Calculated properties

compound & space group & system & theory & remark & result \\
\hline
rhombohedral Hf₃ZrN₃ & R3m & - & PBEsol & - & V/N 13.1 Å^3/atom \\
Cd5ZnSTe5 & P3m1 & - & PBEsol & - & calculated energy band gap 0.29 eV \\
trigonal Sn₂As₂Te₅ & P3̄m1 & - & rVV10 & doubtful & lowest ω_opt(Γ) (< 0 if imaginary) -38.92 cm⁻¹ \\
SrCa2NSb & P4/mmm & - & r²SCAN & - & calculated E_g^dir 0.562 eV \\
orthorhombic NiCu₃ & Pmmm & - & HSE06 & - & mean density of states in a window of roughly ±0.2 eV centred on E_F 0.294 states/eV per atom; average electron speed at the Fermi level 7.904 10⁵ m/s \\
monoclinic Li₄AuI₂Cl & P2/m & - & WC & - & calculated energy band gap 1.65 eV \\
monoclinic NaIn₂GaI₄ & P2/m & -1.5% uniaxial strain parallel to [001] & mBJ & - & calculated energy band gap 1.82 eV \\
monoclinic Na₂ScSbS₄ & P2/m & - & revTPSS & doubtful & hole effective mass (harmonic mean over directions) 0.412 mₑ \\